{"compound": "a-InGaZnO4 (low density, 5.24 g/cc)", "system": "In atom (bonded to 5 O at 2.07 to 2.21 Å), defect-free, quenched sample 1", "method": "r²SCAN with semicore states", "remark": "such values missed their lab check, which had only other elements; a learned potential made the glass", "nuclear quadrupole interaction constant C_Q(¹¹⁵In) [MHz]": 310}